crystal & symmetry & case & theory & remark & result \\
\hline
F-43m ThNiSn(110) on I-42d CuInSe2(110) & - & - & r²SCAN+rVV10 & - & work of separation 1.62 J/m²; shortest distance across 2.44 Å; interface dipole -1.15 eV \\
LuTi on amorphous ZrO2 & - & - & r2SCAN meta-GGA & a learned potential made the glass & work function of the parted electrode 3.24 eV; unrelaxed work of separation 4.47 J/m² \\
(221) orthorhombic La$_{3}$GaO$_{6}$ surface & Cmc2$_{1}$ & - & r2SCAN meta-GGA & - & surface energy 0.97 J/m2 \\
Hf$_{3}$AlN(021) deposited on BaCu$_{2}$O$_{2}$(101) & - & - & r²SCAN+rVV10 & - & shortest distance across 1.89 Å; interface dipole 2.40 eV \\
Sc$_{3}$W/SiO$_{2}$ interface & - & - & r²SCAN with HSE06 band edges & a learned potential made the glass; doubtful & hole barrier 5.97 eV \\
Pnnm RuP2(101) on Cmme Pb2OClF(010) & - & - & r²SCAN+rVV10 & - & work of separation 0.672 J/m²; shortest distance across 2.50 Å; interface dipole 0.109 eV \\
Tc(0001)/Li$_{3}$As(0001) interface & - & - & r²SCAN+rVV10 with HSE06 band edges & this method failed a lab check: a barrier's change between two metals on one substrate & electron barrier -0.399 eV; hole barrier 1.48 eV \\
(311) D03 Fe$_{3}$Ge surface & - & - & r2SCAN meta-GGA & - & work function 4.37 eV \\
NiSi$_{2}$(111) deposited on Ca$_{3}$AsN(100), fit 4 & - & - & r²SCAN+rVV10 & this method failed a lab check: work of separation & work of separation 1.25 J/m² \\
CaF$_{2}$(111) (fluorite type) covered by Os(0001) & - & - & r²SCAN+rVV10 & this method failed a lab check: a work of adhesion's change between two substrates & work of separation 0.570 J/m²; work of adhesion (at most twice the metal's surface energy) 0.567 J/m²; contact angle 148 degrees \\
PbWO$_{4}$(001) (scheelite type) covered by CuZn(110) & - & - & r²SCAN+rVV10 with HSE06 band edges & - & electron barrier 1.24 eV \\
BiCuOTe & P4/nmm & (101) surface & DFT (PBEsol) & - & work function 3.66 eV \\
R-3m NaErS2(0001) on Pmn21 Ag3PSe4(010) & - & - & r²SCAN+rVV10 & - & work of separation 0.369 J/m²; shortest distance across 3.07 Å; interface dipole -1.09 eV \\
HoRh(110) deposited on cubic ZnS(110) & - & - & r²SCAN+rVV10 & - & shortest distance across 2.39 Å; interface dipole -0.756 eV \\
MnTe(0001) deposited on ZnSe(111)A & - & - & r²SCAN+rVV10 & - & work of separation 1.24 J/m²; shortest distance across 2.55 Å; interface dipole 0.801 eV \\
Ag$_{2}$MoO$_{4}$(111) on a SrGa$_{2}$Te$_{4}$(110) substrate, fit 2 & - & - & r²SCAN+rVV10 with HSE06 band edges & - & valence offset (film less substrate) -0.757 eV; conduction offset (film less substrate) 1.89 eV \\
P63/mmc Re(0001) on Pca21 ZrO2(110) & - & - & r²SCAN+rVV10 with HSE06 band edges & this method failed a lab check: a barrier's change between two metals on one substrate & electron barrier 1.79 eV; hole barrier 3.71 eV \\
Au(111) on Nb2O5(111) (B-type pentoxide structure) & - & - & r²SCAN+rVV10 & - & spacing 2.29 Å \\
Ti5Si3 on AlGaAs2(001) & - & - & r2SCAN meta-GGA & - & interface energy 0.820 J/m² \\
Au/HfSiO$_{4}$ interface & - & - & r2SCAN meta-GGA & a learned potential made the glass & work function of the parted electrode 5.12 eV; unrelaxed work of separation 0.215 J/m² \\
gupeiite (Fe$_{3}$Si) & - & double counting: fixed, kelvin: 600 & r²SCAN+DMFT at 600 K with a fixed double counting & - & magnetic ions' share of the states at the poorer edge of the gap by DMFT, taken as 0 if there is no gap or a wide band sets it 0.00 % \\
LaOBr(001) (matlockite type) covered by Sc(0001) & - & - & r²SCAN+rVV10 & - & spacing 2.23 Å \\
triclinic HfZrO$_{4}$(110) [baddeleyite (110)] deposited on CaGe$_{2}$O$_{5}$(10$\bar{1}$) & - & - & r²SCAN+rVV10 & - & work of separation 1.75 J/m²; shortest distance across 1.75 Å; interface dipole -2.47 eV \\
Ba$_{2}$ZnN$_{2}$(001) deposited on SrTe(100) & - & - & r²SCAN+rVV10 & - & work of separation 0.470 J/m²; shortest distance across 2.42 Å; interface dipole -1.16 eV \\
Pd$_{2}$Ge(10$\bar{1}$0)/BP(110) interface & - & - & r²SCAN+rVV10 with HSE06 band edges & this method failed a lab check: a barrier's change between two metals on one substrate & electron barrier 1.24 eV; hole barrier 0.709 eV \\
BaMoO$_{4}$(101) on a Ge$_{2}$Sb$_{2}$Te$_{5}$(0001) substrate & - & - & r²SCAN+rVV10 with HSE06 band edges & - & valence offset (film less substrate) -2.51 eV; conduction offset (film less substrate) 2.69 eV \\
Nb$_{2}$Se$_{3}$(10$\bar{1}$) deposited on CdSiAs$_{2}$(110) & - & - & r²SCAN+rVV10 & - & shortest distance across 2.59 Å; interface dipole 0.0802 eV \\
tetragonal LiTiAl$_{6}$ & P4/mmm & - & r2SCAN meta-GGA & - & shear modulus 73 GPa; Young's modulus 174 GPa \\
SnSe$_{2}$/In2Se3-oct bilayer & - & - & r²SCAN+rVV10 & - & binding energy 12.4 meV/Å²; spacing 3.49 Å; interface dipole -0.0409 eV \\
CuAl$_{2}$(110) deposited on ZnSe(100) & - & - & r²SCAN+rVV10 & - & shortest distance across 2.40 Å; interface dipole -0.120 eV \\
Sr$_{4}$As$_{2}$O(110) on a CuInSe$_{2}$(101) substrate & - & - & r²SCAN+rVV10 with HSE06 band edges & - & valence offset (film less substrate) 0.331 eV; conduction offset (film less substrate) 1.34 eV \\
Pt$_{2}$Si(112) deposited on ZnGeAs$_{2}$(110) & - & - & r²SCAN+rVV10 & this method failed a lab check: work of separation & work of separation 1.81 J/m² \\